Computed values

pristine α-Al₂O₃(0001), ordered monolayer of the alcohol C12H26O (R-OH → RO* + H*, R = dodecyl, H* on a surface anion) by r2SCAN+rVV10 on rev-vdW-DF2 geometries (remark: this kind of calculation missed its lab check) → packing density with the lowest energy per molecule (out of 2.56, 3.41 and 5.11) 3.41 molecules/nm²
In–F bond scission on electron attachment to gas-phase InF giving In⁻ and neutral F by B2GP-PLYP-D3(BJ)//ωB97X-D3(BJ) (remark: not checked against measurements; an atom's spin-orbit lowering may be too small) → thermochemical threshold energy at 0 K 5.12 eV
ruthenium [P6₃/mmc, hexagonal], (2-1-10) face, unreconstructed, terrace ending in a close pair of planes, vicinal to (10-10), lowest-energy edge termination in PBEsol, whose least coordinated atom is Ru with 7 neighbours by r2SCAN+rVV10 on rescaled PBEsol geometries (remark: not checked against measurements; run without spin, though a magnetic state lies lower) → surface energy 4.02 J/m²
alpha-silicon nitride [P31c, trigonal], Sr dopant on a Si site, on the 6c site with 4 N neighbours at a mean 1.74 Å by DD-RSH-CAM (remark: a charge may not be stable; the carriers may be the host's own) → transition level above valence band (+4/+3) 0.20 eV, transition level below conduction band (+4/+3) 7.05 eV
wurtzite ZnO with Ca on 8.33% of the cation sites, (0001) film at +1% biaxial strain, one quasi-random Zn44Ca4O48 cell by PBEsol (remark: not checked against measurements) → electromechanical coupling kt² 13.1 %
the gas-phase dissociation TiPhCl3⁺ → TiPhCl2⁺ (rearranged) + Cl by ωB97M-V//ωB97X-D3(BJ) (remark: not checked against measurements) → dissociation energy at 0 K 2.56 eV
interstitial fluorine at the Σ = 5 (310)[001] symmetrical tilt grain boundary in fluorite-type CoSi₂, one solute atom per 0.89 nm² by r2SCAN (remark: not checked against measurements; the fracture surfaces are metastable; the host has moments that may be an artifact) → Rice-Wang change in the work of separation per solute atom (negative if embrittling) (solute at its most stable site on either fracture surface) -2.28 eV, change in the work of separation per area (solute at its most stable site on either fracture surface) -0.41 J/m², free-surface segregation energy from an interstitial site in bulk CoSi2 (negative if bound) (solute at its most stable site on either fracture surface) -4.97 eV
single O vacancy in the near-interface region of an amorphous Al₂O₃/(-201)-oriented β-Ga₂O₃ structure, 1.1 Å into the β-Ga2O3 from interface 1 by TASK (remark: one site in one model; the same calculation in HSE06 missed its lab check) → transition level above valence band of β-Ga2O3 (+2/0) 1.57 eV